At the HSE level, the Ga_Sb (q = 0) defect (next to 1 Ga and 3 In) in monoclinic In₃Ga₃As₄Sb₂ (Pm, No. 6) (pure-element reservoirs, 24-atom supercell) (remark: doubtful: it includes the strain energy of another functional's geometry) shows a formation energy of 1.33 eV.

According to GGA-PBEsol, a neutral Ti vacancy in MgZr3Ti2 (P4/mmm) (24-atom cell, from the pure elements) has a formation energy of 2.10 eV.

According to LAK, the Cᵢ (q = 0) defect in monoclinic tantalum tungsten molybdenum nitride (TaWMo₂N₄) (C2, No. 5) (pure-element reservoirs, 24-atom supercell) (remark: doubtful: it includes the strain energy of another functional's geometry) has a formation energy of 4.01 eV.

At the r²SCAN level, the Va_Co (q = 0) defect in tetragonal intermetallic WCoNi₂ (I-4m2, No. 119) (pure-element reservoirs, 32-atom supercell) shows a formation energy of 1.85 eV.

At the WC level, the Va_Ta (q = 0) defect (site 1 of 2) in monoclinic lutetium scandium tantalum oxide (LuScTa₂O₈) (P2, No. 3) (pure-element reservoirs, 24-atom supercell) (remark: doubtful: it includes the strain energy of another functional's geometry) shows a formation energy of 15.51 eV.

At the HSE level, the Va_Zr (q = 0) defect in trigonal zirconium tantalum aluminum carbide (ZrTa₃Al₂C₂) (P3m1, No. 156) (pure-element reservoirs, 32-atom supercell) (remark: doubtful: it includes the strain energy of another functional's geometry) shows a formation energy of 4.62 eV.

At the PET-OMAD-S (machine-learned potential) level, the Va_Al (q = 0) defect (next to 4 Al, 2 Ru and 8 Ti) in tetragonal intermetallic Ti₄TaRu₃Al₂ (P4mm, No. 99) (pure-element reservoirs, 40-atom supercell) shows a formation energy of 1.78 eV.

According to r²SCAN, the Va_Y (q = 0) defect (next to 16 Ga) in tetragonal intermetallic Y₂PdGa₇ (P4mm, No. 99) (pure-element reservoirs, 30-atom supercell) has a formation energy of 2.70 eV.

According to r²SCAN, a neutral Li interstitial in CsLaIn2Br6 (R3) (40-atom cell, from the pure elements) has a formation energy of 0.17 eV.

At the MACE-MPA-0 (machine-learned potential) level, the Va_W (q = 0) defect (site 1 of 3) in hexagonal tungsten selenide (WSe₂) (P-6m2, No. 187) (Se-rich environment, 36 atoms per supercell) (remark: doubtful: it includes the strain energy of another functional's geometry) shows a formation energy of 1.18 eV.

At the r²SCAN+D3(BJ)-ATM level, the Va_N (q = 0) defect (next to 4 In and 2 Sc) in tetragonal scandium indium nitride (Sc₂InN₃) (P4/mmm, No. 123) (pure-element reservoirs, 48-atom supercell) shows a formation energy of 2.13 eV.

According to AM05, the Va_V (q = 0) defect in cubic intermetallic HfZrV₄ (F-43m, No. 216) (pure-element reservoirs, 24-atom supercell) (remark: doubtful: it includes the strain energy of another functional's geometry) has a formation energy of 2.24 eV.

According to PET-OMAD-S (machine-learned potential), the Va_Ag (q = 0) defect (site 3 of 3) in tetragonal intermetallic Ca₂Ag₄ZnGa₃ (P-4m2, No. 115) (pure-element reservoirs, 30-atom supercell) has a formation energy of 0.62 eV.

At the HSE level, the Va_Mo (q = 0) defect (next to 2 S and 4 Se) in monoclinic NbMo₃S₃Se₅ (Cm, No. 8) (pure-element reservoirs, 24-atom supercell) (remark: doubtful: it includes the strain energy of another functional's geometry) shows a formation energy of 5.80 eV.

At the GGA-PBEsol level, the Va_As (q = 0) defect (site 3 of 3) in trigonal Ga₉NAs₈ (P31m, No. 157) (pure-element reservoirs, 36-atom supercell) shows a formation energy of 2.54 eV.

At the r²SCAN level, a neutral Te vacancy (4-fold site) in Cd2HgTe3 (C2) (24-atom cell, from the pure elements) shows a formation energy of 1.75 eV.

According to HSE, the Pdᵢ (q = 0) defect in tetragonal intermetallic HfPd₅Zn (P4/mmm, No. 123) (pure-element reservoirs, 28-atom supercell) (remark: doubtful: it includes the strain energy of another functional's geometry) has a formation energy of -0.03 eV.

According to HSE, a neutral Ga vacancy (site 5 of 5) in Ga5AlAs2Sb4 (Cm) (36-atom cell, from the pure elements) (remark: doubtful: it includes the strain energy of another functional's geometry) has a formation energy of 2.73 eV.

According to r²SCAN, the Kᵢ (q = 0) defect in anti-K2NiF4-type K₄OBr₂ (pure-element reservoirs, 35-atom supercell) has a formation energy of 1.40 eV.

At the LDA level, the Va_H (q = 0) defect in fluorite-type VH₂ (V-rich environment, 24 atoms per supercell) shows a formation energy of 0.14 eV.

At the r²SCAN level, a neutral Ru vacancy in RuRh2 (P-3m1) (27-atom cell, Ru-rich) shows a formation energy of 2.00 eV.

At the HSE level, the Va_Nb (q = 0) defect in tetragonal niobium molybdenum oxide (NbMoO₄) (I-4m2, No. 119) (pure-element reservoirs, 30-atom supercell) (remark: doubtful: it includes the strain energy of another functional's geometry) shows a formation energy of 3.51 eV.

According to HSE, a neutral Cu vacancy in AgCu2 (Fd-3m) (24-atom cell, Ag-rich) (remark: doubtful: it includes the strain energy of another functional's geometry) has a formation energy of 0.68 eV.

According to GGA-PBEsol, the Au_Ge (q = 0) defect in monoclinic lanthanum gold germanide (La₂AuGe) (P2₁/m, No. 11) (pure-element reservoirs, 32-atom supercell) has a formation energy of 0.19 eV.

At the r²SCAN+rVV10 level, a neutral B vacancy (site 3 of 5) in LiB6C (Amm2) (64-atom cell, from the pure elements) (remark: doubtful: it includes the strain energy of another functional's geometry) shows a formation energy of 5.17 eV.

At the SOGGA11 level, the Va_Co (q = 0) defect (site 2 of 2) in orthorhombic intermetallic Co₂Pt (Pnma, No. 62) (Co-rich environment, 24 atoms per supercell) (remark: doubtful: it includes the strain energy of another functional's geometry) shows a formation energy of 1.47 eV.

At the PET-OMat-S (machine-learned potential) level, the Cr_V (q = 0) defect in tetragonal intermetallic VCr₃ (P4/mmm, No. 123) (Cr-rich environment, 32 atoms per supercell) shows a formation energy of -0.06 eV.

At the HSE level, the Va_Si (q = 0) defect in monoclinic MgZrSi₂O₇ (C2, No. 5) (pure-element reservoirs, 33-atom supercell) (remark: doubtful: it includes the strain energy of another functional's geometry) shows a formation energy of 15.39 eV.

At the HSE level, a neutral Mo-on-Ta antisite (site 3 of 3) in Ta5Mo3 (P4/mmm) (32-atom cell, Mo-rich) (remark: doubtful: it includes the strain energy of another functional's geometry) shows a formation energy of -0.28 eV.

At the r²SCAN level, a neutral P-on-Al antisite in Ti6Al2P (P-62m) (54-atom cell, from the pure elements) shows a formation energy of -2.40 eV.

According to MACE-MPA-0 (machine-learned potential), the Co_Cu (q = 0) defect (site 3 of 3) in tetragonal intermetallic CoCu₇ (I4/mmm, No. 139) (Cu-rich environment, 32 atoms per supercell) has a formation energy of -0.37 eV.

According to r²SCAN, the Co_Zn (q = 0) defect in monoclinic cobalt zinc oxide (CoZnO₂) (Pc, No. 7) (pure-element reservoirs, 32-atom supercell) (remark: doubtful: it includes the strain energy of another functional's geometry) has a formation energy of 1.04 eV.